Compound	Symmetry	Functional	Remark	ΔE_mix vs. R3m Ag₂CuAl₄ and R3m Ni₂CuAl₄ [meV/atom]
NiAgCuAl₄	Pm, No. 6	mBEEF	doubtful: it includes the strain energy of another functional's geometry	32.50